DFT results

Calculations on gaseous CoF2(OH)⁻ (quartet, anion of: difluoro(hydroxo)cobalt) with ωB97X-D3(BJ) yield a Co-F distance (center to ligand) of 1.864 Å, a Co-O distance of 1.864 Å, a F-Co-F angle of 114 degrees, a smallest F-Co-O angle of 118 degrees and a largest F-Co-O angle of 128 degrees.

Calculations on the reaction Ru(chd)(CO)3 → Ru(chd)(CO)2* + CO (Ru(chd)(CO)3 = tricarbonyl(1,3-cyclohexadiene)ruthenium) on amorphous Ta2O5 with 4.7 OH per nm² (1.27 nm² cell, gas at 10 Pa) with transition-state theory on optB88-vdW//r2SCAN+rVV10 (remark: r2SCAN+rVV10 missed its lab check on sticking probabilities; a lower path may exist; one patch of a glass that a learned potential made; the slab has a lower form) yield a Arrhenius activation energy of the reaction from the adsorbed state (250 °C) of 1.53 eV, a log10 of the rate constant of the reaction from the adsorbed state in s⁻¹ (250 °C) of -1.7, a log10 of the reverse rate constant in s⁻¹ (250 °C) of 10.4 and a log10 of the reaction probability per collision (250 °C) of -9.0.

With r2SCAN+rVV10, we obtain for wurtzite AlN, 180° domain wall, (31-40) wall plane (stepped IDB* (a kink each 3½ cells), propagating through movement of those kinks, under -4% c-plane biaxial strain) (remark: this method missed its lab check) an expansion across the wall of 2 pm.

Calculations on formation of cyclo[CCCH2CHCHCHCHCH2]* and H* from cyclo[CCCH2CH2CHCHCHCH2]* on the IrAl(110) facet with Al/Ir termination with r2SCAN+rVV10//rev-vdW-DF2 (remark: not checked against measurements) yield a reaction energy (each species adsorbed separately) of -0.68 eV.

Calculations on tetragonal YAgSb2 (P4/nmm, tetragonal) (r2SCAN lattice parameters and atomic positions) with PBEsol + Boltzmann transport with a constant mean free path (remark: not checked against measurements) yield a transverse orbital magnetoresistance Δρ/ρ (averaged over three axes, with field times mean free path at 100 T nm) of 3.9 %, a transverse orbital magnetoresistance Δρ/ρ (averaged over three axes, with field times mean free path at 1000 T nm) of 100 %, a longitudinal orbital magnetoresistance Δρ/ρ (averaged over three axes, with field times mean free path at 100 T nm) of 2.5 % and a longitudinal orbital magnetoresistance Δρ/ρ (averaged over three axes, with field times mean free path at 1000 T nm) of 34 %.

Calculations on the gas-phase dissociative ionization e⁻ + TeCl2 → TeCl⁺ + Cl + 2 e⁻ with CCSD(T)//ωB97X-D3(BJ) (remark: not checked against measurements) yield a thermochemical threshold energy at 0 K of 11.35 eV.

Calculations on an N atom (in C2H6N; bonded to 2 C, and to Si of the surface) of reacted Sn(NMe2)4 (split into C2H6NSn (on Si and Ti), 2 × C2H6N (on Ti) and C2H6N (on Si)) on bare, unpassivated (001) surface of the C54 polymorph of TiSi2 (adsorption density 0.64 nm⁻²) with r2SCAN+rVV10 (remark: the thin slab distorts; the surface is metastable, as it has a lower form; other products may be lower) yield a shortest bond length N-C of 1.44 Å, a longest bond length N-C of 1.45 Å, a bond length N-Si (to the surface) of 1.74 Å and a height above the adsorbate-free surface's top heavy atom of 2.7 Å.

With B2GP-PLYP-D3(BJ)//ωB97X-D3(BJ), we obtain for gaseous TiClI (name: chloroiodotitanium) (remark: not checked against measurements; a ground state's spin is unsure; probably a little low, as the bonds to iodine come out too short) an anion vertical detachment energy of 1.54 eV.

Calculations on an O atom (bonded to 2 In and 2 Zn; 3.75 Å from the defect) at an O vacancy holding one H (charge -1; as H on metal; the missing O was bonded to 3 In; nearest metals In at 1.5 Å, In at 2.2 Å, Ga at 2.5 Å, In at 2.7 Å and In at 3.5 Å) in amorphous mixed oxide of indium, gallium and zinc in the atomic proportions 3:1:2 with LAK on r2SCAN geometries (remark: such values missed their lab check; a learned potential made the glass; it may ionize in a larger cell; metals trap two of the electrons, and in HSE06 such forms are almost never as stable as charge +1; includes a lasting rearrangement of the glass) yield a quadrupole coupling C_Q of ¹⁷O of -1.08 MHz.

With rev-vdW-DF2, we obtain for Co/Si-terminated CoSi(100) with adsorbed CH2NH (remark: this method missed its lab check on binding energies) a harmonic free energy of adsorption at 10 Pa (200 °C) of -0.61 eV, a harmonic free energy of adsorption at 10 Pa (300 °C) of -0.34 eV and a harmonic free energy of adsorption at 10 Pa (400 °C) of -0.07 eV.

With ωB97M-V//PBE0-D3(BJ), we obtain for gaseous CrI3 a ground-state spin multiplicity of 4.

Calculations on SiH3SiH2* → SiH3* + SiH2* on Ru(0001) with harmonic transition-state theory on optB88-vdW//rev-vdW-DF2 (remark: the same calculation in rev-vdW-DF2 missed its lab check on barriers; an adsorbate has partly split) yield a log10 of the forward rate constant in s⁻¹ (200 °C) of 9.7, a log10 of the forward rate constant in s⁻¹ (300 °C) of 10.3 and a log10 of the forward rate constant in s⁻¹ (400 °C) of 10.6.

With transition-state theory on r2SCAN+rVV10, we obtain for tetrakis(dimethylamido)hafnium adsorbed on a full inhibitor layer of bis(dimethylamino)dimethylsilane (bound by SiMe2(NMe2)2 + 2 H* → SiC4H13N* + C2H7N; 2.0 per nm²) on a-WO3 with 4.1 OH/nm² (W native oxide model) (1.46 nm² supercell, gas pressure 10 Pa) (remark: not checked against measurements; one patch of a glass that a learned potential made; other bonds change too; with estimated vibrations) a log10 of the equilibrium fractional coverage by the intact molecule, ignoring reactions (250 °C) of -8.9.

With rev-vdW-DF2//r2SCAN+rVV10, we obtain for the etch step (*O)(*Si)(*SiCl)SiCl + HCl(g) → (*O)(*SiCl)SiCl2 + *SiH (HCl breaking the Si-Si back bond; O inserted in one of its back bonds) on Cl-terminated Si(100)-(2×1) (one Cl per dimer atom) (cell area 1.18 nm²) (remark: not checked against measurements) an adsorption energy before reaction (negative if bound) of -0.14 eV and a reaction energy (from the separated reactants to the product) of -0.53 eV.

Calculations on C_S in free-standing monolayer 1T-ZrS2 with r2SCAN+rVV10 (remark: the same atoms are lower as another defect; one charge is never the lowest in HSE06 (negative U); such values missed their lab check) yield a transition level above valence band (+1/0) of 0.61 eV, a transition level below conduction band (+1/0) of 0.93 eV, a transition level relative to the vacuum level (+1/0) of -6.19 eV, a transition level above valence band (0/-1) of 1.09 eV, a transition level below conduction band (0/-1) of 0.45 eV and a transition level relative to the vacuum level (0/-1) of -5.71 eV.

Calculations on an O vacancy in amorphous In-Ga-Zn oxide (In:Ga:Zn = 1:4:1) (174-atom sample no. 4, Fermi level at the conduction band minimum, against ½O2) with HSE06 (relaxed in HSE06) (remark: a learned potential made the glass; not checked against measurements) yield a lowest formation energy plus long-range migration barrier (charge +2) of 4.03 eV.

Calculations on the aqueous cleavage of the Si-N bond of Si(OH)3-NH2 (a cluster model of silicon nitride) by water (helped by H2SO4) (3 further explicit waters, etchant at 1 mol/L, its parts already together, associative path) with ωB97M-V/SMD//B3LYP-D4 (remark: this method missed its lab check) yield a Gibbs energy of the product complex relative to the separated reactants (25 °C) of -81.6 kJ/mol.

Calculations on rutile TiO2 with 1 O replaced by N and 1 interstitial hydrogen in a supercell of 16 formula units (lowest-energy config. found, stress = 0, SG Cm, ideal rutile axes, a ≤ b) with PBEsol on r2SCAN+rVV10 geometries (remark: not checked against measurements; the rutile cell can't hold a distortion that may lower it) yield a mean Born effective charge of O along a of -3.06 e, a mean Born effective charge of O along b of -3.13 e, a mean Born effective charge of O along c of -3.77 e, a mean Born effective charge of H along a of 0.54 e, a mean Born effective charge of H along b of 0.36 e and a mean Born effective charge of H along c of 0.35 e.

With r2SCAN with spin–orbit coupling, we obtain for hexagonal Mg3Ir (P63/mmc, hexagonal) (r2SCAN lattice parameters and atomic positions) a mean Fermi velocity of 6.96 ×10⁵ m/s.

With DD-r2SCAN, we obtain for Li_Ga in beta-Ga2O3 (C2/m, monoclinic) (on Ga bonded to 4 O at 1.84 Å on average, magnetization 1 μB per cell at charge -1 and 0 μB per cell at charge -2, not the lowest-energy form at charge -2) (remark: the host also self-traps holes; such values missed their lab check) a vertical emission energy if radiative (hole capture at charge -2) of 1.25 eV and a vertical photoionization energy (hole release from charge -1) of 4.10 eV.

Calculations on CCHCCHCO* → CHCCHC* + CO* on Ir(111) with harmonic transition-state theory on RPBE//rev-vdW-DF2 yield a log10 of the forward rate constant in s⁻¹ (200 °C) of 6.2, a log10 of the forward rate constant in s⁻¹ (300 °C) of 7.5, a log10 of the forward rate constant in s⁻¹ (400 °C) of 8.4 and a log10 of the backward rate constant in s⁻¹ (300 °C, per site at unit coverages) of -0.1.

Calculations on an In atom (neighbours O at 2.11, 2.12, 2.14, 2.17 and 2.18 Å; nearest metal Zn at 3.02 Å; 3.35 Å from the defect) at interstitial H (charge 0; as H on metal; nearest metals Zn at 1.7 Å, Zn at 2.3 Å, Zn at 2.9 Å, Ga at 3.1 Å and In at 3.4 Å) in amorphous InGaZnO4 with a low mass density of 5.24 g cm⁻³ with LAK on r2SCAN geometries (remark: a learned potential made the glass; this form is never the stable one in HSE06) yield a net s spin on the atom (in its PAW sphere) of -0.001 electrons, a net p spin on the atom (in its PAW sphere) of -0.002 electrons and a net d spin on the atom (in its PAW sphere) of 0.000 electrons.

With DFT (r2SCAN), we obtain for a free-standing 0.87 nm diameter [10-10] nanowire of Os (P63/mmc) (20 atoms per repeat) (remark: magnetic here, unlike the bulk, perhaps spuriously; functionals differ widely on its moments) a largest atomic magnetic moment of 0.55 μB, a lowest atomic magnetic moment (negative if opposed to the largest) of -0.55 μB and a net sum of the atomic magnetic moments (per 20-atom cell) of 0.00 μB.

Calculations on H_i in theta-Al2O3 (C2/m, monoclinic) (charge 0, spin 1/2, about Cs symmetry, nucleus: O with 3 Al at 1.77 to 1.87 Å, 2.21 Å from the atom with the most spin, mean of 2 alike) with r2SCAN on HSE06 geometries (remark: this charge is never the stable one) yield a quadrupole coupling eQVzz/h of ¹⁷O of 2.76 MHz and a net spin on the atom (in its Voronoi cell) of 0.042 electrons.